DFT results

Calculations on InTe2 (C2/m) with r²SCAN+rVV10 yield a DOS at the Fermi level of 0.063 per eV per atom.

With r2SCAN, we obtain for Ba2AgIrO6 (Fm-3m) a DOS at the Fermi level of 0.56 per eV per atom.

Calculations on Er5Pt3 (P63/mcm) with r2SCAN yield a DOS at the Fermi level of 0.81 per eV per atom.

Calculations on HfTa2Ru3 (P4/mmm) with r2SCAN yield a DOS at the Fermi level of 0.81 per eV per atom.